First-principles data

[HSE] rhombohedral Zr3TaNb8 (R3m), +1% (10-10) biaxial strain, out-of-plane dimension fixed: density of states within about 0.4 eV of the Fermi energy = 1.325 states/eV per atom, E_strained − E_unstrained = 3.924 meV/atom, mean in-plane stress (negative in compression) = 3.067 GPa
[r²SCAN] tetragonal ZrCo2Al (P4/mmm), P4/mmm ordered phase, 67% dissimilar pairs: density of states within about 0.4 eV of the Fermi energy = 0.338 states/eV per atom, degree of spin polarisation around E_F = 58.42 %, highest spin moment of any atom = 0.891 μB
[TASK] Ca4Co3Ir3Pb2 (R-3m), +3% biaxial strain in the (0001) plane, other dimensions held: density of states within about 0.4 eV of the Fermi energy = 0.657 states/eV per atom, degree of spin polarisation around E_F = -31.63 %, highest spin moment of any atom = 1.979 μB
[r²SCAN] UIrSi (Pnma), +0.5% biaxial strain in the (001) plane: density of states within about 0.4 eV of the Fermi energy = 0.993 states/eV per atom, degree of spin polarisation around E_F = 32.35 %, highest spin moment of any atom = 1.854 μB
[MVS] triclinic ordered Hf2.5Zr0.5Se4 (P1), +1% axial strain along [001] at fixed cross-section: density of states within about 0.4 eV of the Fermi energy = 0.449 states/eV per atom
[mBEEF] Sr2RuMnO6 (P4/mbm): density of states within about 0.4 eV of the Fermi energy = 0.213 states/eV per atom, degree of spin polarisation around E_F = -27.86 %, highest spin moment of any atom = 3.127 μB
[r²SCAN] WCr2PtC (P4/mmm): density of states within about 0.4 eV of the Fermi energy = 0.680 states/eV per atom, VRH shear modulus G = 140.5 GPa, VRH Young's modulus = 348.8 GPa, highest spin moment of any atom = 1.877 μB, Poisson's ratio (Voigt–Reuss–Hill average) = 0.241, longitudinal sound speed in the polycrystalline material = 5.638 km/s
[r²SCAN] ScMn6Al2Ge4 (P-6m2), no spin: density of states within about 0.4 eV of the Fermi energy = 1.151 states/eV per atom
[LDA] orthorhombic manganese aluminum germanide (Pmmn), magnetic moments in a 90° spiral: density of states within about 0.4 eV of the Fermi energy = 0.926 states/eV per atom, highest spin moment of any atom = 0.864 μB [measured: MnAlGe (Cu2Sb type, P4/nmm): ordered moment 1.7 μB (for Mn, M(I) site)]
[r²SCAN] tetragonal NbIrCuAl (P42/mmc): density of states within about 0.4 eV of the Fermi energy = 0.483 states/eV per atom, energy per atom referenced to the F-43m atomic arrangement = 161.1 meV/atom
[GGA-PBEsol] tetragonal Cu9In2Ge (P4/mmm): density of states within about 0.4 eV of the Fermi energy = 0.290 states/eV per atom
[SG4] Ta3NbMo2 (I4/mmm), +1% biaxial strain in the (001) plane, other dimensions held: density of states within about 0.4 eV of the Fermi energy = 1.006 states/eV per atom, E_strained − E_unstrained = 4.667 meV/atom, mean in-plane stress (negative in compression) = 4.862 GPa
[r²SCAN] monoclinic Au8InSn2 (C2/m), biaxial ε_∥ = -2.25%, (001) plane: density of states within about 0.4 eV of the Fermi energy = 0.323 states/eV per atom
[GGA-PBEsol] tetragonal La2NiGa10 (I4/mmm), biaxial ε_∥ = +2%, (100) plane: density of states within about 0.4 eV of the Fermi energy = 0.284 states/eV per atom, mean in-plane stress (negative in compression) = 2.260 GPa
[r²SCAN] monoclinic La6PAs5 (C2/m), sheared by +4.5% between the [001] and [010] axes: density of states within about 0.4 eV of the Fermi energy = 0.088 states/eV per atom, E_strained − E_unstrained = 8.329 meV/atom, σ_shear = 2.007 GPa
[r²SCAN] NbWCu2Al4 (C222), P-4m2 order: density of states within about 0.4 eV of the Fermi energy = 0.578 states/eV per atom, energy per atom referenced to the C2 atomic arrangement = 6.742 meV/atom
[HSE] monoclinic Zr4Ta2SiC4 (C2/m), under 4 GPa pressure: density of states within about 0.4 eV of the Fermi energy = 0.269 states/eV per atom
[LDA] orthorhombic Cu2MoSe4 (Aem2): density of states within about 0.4 eV of the Fermi energy = 0.534 states/eV per atom
[HSE] orthorhombic Sc6Ru3Pd2 (Immm): density of states within about 0.4 eV of the Fermi energy = 0.406 states/eV per atom, VRH shear modulus G = 44.50 GPa, VRH Young's modulus = 119.1 GPa, Poisson's ratio (Voigt–Reuss–Hill average) = 0.339, longitudinal sound speed in the polycrystalline material = 5.259 km/s, polycrystalline shear wave velocity = 2.598 km/s
[PBEsol+SOC] CrAu5 (C2/m): density of states within about 0.4 eV of the Fermi energy = 0.457 states/eV per atom, highest spin moment of any atom = 3.564 μB, largest magnitude of the atomic orbital moment μ_L = 0.026 μB
[HSE] triclinic Ti4CoNi3 (P-1), P-1 ordered phase, 50% dissimilar pairs: density of states within about 0.4 eV of the Fermi energy = 0.489 states/eV per atom
[HSEsol] triclinic ReWCr10 (P-1), biaxial ε_∥ = +1%, (001) plane: density of states within about 0.4 eV of the Fermi energy = 0.492 states/eV per atom, E_strained − E_unstrained = 4.377 meV/atom, mean in-plane stress (negative in compression) = 5.783 GPa
[HSE] trigonal Zr4SnSe6Te4 (P3m1): density of states within about 0.4 eV of the Fermi energy = 0.101 states/eV per atom
[HSEsol] monoclinic ordered Sc3As2Te0.5S0.5 (C2/m), +2% uniaxial strain parallel to [001]: density of states within about 0.4 eV of the Fermi energy = 0.287 states/eV per atom
[HSE] α-pentatantalum trisilicide: density of states within about 0.4 eV of the Fermi energy = 0.363 states/eV per atom
[LAK] orthorhombic CaCu2O3 (Pmmn): density of states within about 0.4 eV of the Fermi energy = 0.278 states/eV per atom
[OFR2] NbMo2O6 (P42/mnm): density of states within about 0.4 eV of the Fermi energy = 0.359 states/eV per atom
[r2SCAN+D3(BJ)] InSbSe4 (P2/m): density of states within about 0.4 eV of the Fermi energy = 0.505 states/eV per atom
[r²SCAN] monoclinic ordered WGe0.75Si1.25 (Cm), biaxial ε_∥ = +1.2%, (010) plane: density of states within about 0.4 eV of the Fermi energy = 0.146 states/eV per atom, E_strained − E_unstrained = 6.521 meV/atom, mean in-plane stress (negative in compression) = 6.176 GPa
[r2SCAN+SOC] Ru2CuAl6 (C2/m), Immm order: density of states within about 0.4 eV of the Fermi energy = 0.454 states/eV per atom
[HSEsol] hexagonal Hf2RuAl3 (P63/mmc): density of states within about 0.4 eV of the Fermi energy = 0.532 states/eV per atom
[MGGAC] orthorhombic ordered Ba0.5Ca0.5HgBi2 (Imma) (remark: doubtful): density of states within about 0.4 eV of the Fermi energy = 0.420 states/eV per atom